First-principles data

With DFT-PBEsol, we obtain for Li2HgSiSSe3 [Cm] a volume of 22.6 Å^3/atom.